Crystal & Symmetry & Case & Method & Remark & Result \\
\hline
Cs$_{2}$CrBr$_{6}$ & Fm$\bar{3}$m, no. 225 & uniaxial [110] strain of +1% & PET-OMat-S (machine-learned potential) & - & cell volume per atom 36.8 Å³ per atom \\
IrPtCu$_{2}$Al$_{2}$ & Fmm2, no. 42 & - & PET-OMAD-S (machine-learned potential) & - & heat of formation -0.15 eV per atom \\
monoclinic Na3RuF7 & Cm & - & PBEsol & - & G$_{Hill}$ 11.76 GPa; isotropic Young's modulus in the Voigt–Reuss–Hill (VRH) scheme 31.06 GPa; highest spin moment of any atom 1.260 μB; VRH Poisson's ratio 0.321; speed of sound (longitudinal, polycrystalline) 3.680 km/s; transverse acoustic velocity v$_{T}$ in polycrystalline form 1.890 km/s \\
Ag$_{2}$AuSbTe$_{4}$ & I$\bar{4}$2m, no. 121 & - & BEEF-vdW & - & near-Fermi-level density of states (DOS, window half-width ≈ 0.2 eV) 0.402 states/eV per atom \\
Cs$_{2}$MoI$_{6}$ & P$\bar{3}$m1, no. 164 & - & PBEsol+U & - & near-Fermi-level density of states (DOS, window half-width ≈ 0.2 eV) 0.515 states/eV per atom; spin polarization near the Fermi level 99.98 %; highest spin moment of any atom 1.532 μB \\
Ge$_{3}$S$_{5}$Se & R3, no. 146 & - & rMS-RPBEl & - & directional harmonic mean hole mass ⟨1/m$_{h}$*⟩⁻¹ 0.498 m₀ \\
Mn$_{2}$FePtNi$_{8}$ & Cm, no. 8 & - & r²SCAN & - & near-Fermi-level density of states (DOS, window half-width ≈ 0.4 eV) 0.513 states/eV per atom; spin polarization near the Fermi level -35.47 %; highest spin moment of any atom 3.693 μB \\
Zr3TiTe8 & R-3m & at 1 GPa & LDA & doubtful & near-Fermi-level density of states (DOS, window half-width ≈ 0.4 eV) 0.397 states/eV per atom \\
C$_{4}$H$_{12}$Pb & Pnma, no. 62 & - & r2SCAN+D3(BJ) & doubtful & directional harmonic mean hole mass ⟨1/m$_{h}$*⟩⁻¹ 4.536 m₀ \\
ordered W$_{1.5}$Mo$_{1.5}$Pt & P$\bar{4}$m2, no. 115 & - & HSE06 & - & near-Fermi-level density of states (DOS, window half-width ≈ 0.2 eV) 0.602 states/eV per atom \\
WOs$_{2}$Ni & P4/mmm, no. 123 & - & PBEsol & without LO-TO splitting & highest optical phonon frequency at Γ 218 cm⁻¹ \\
C$_{22}$H$_{24}$S$_{2}$ & P$\bar{1}$, no. 2 & at 2 GPa & r2SCAN+rVV10 & - & calculated smallest direct gap 2.769 eV \\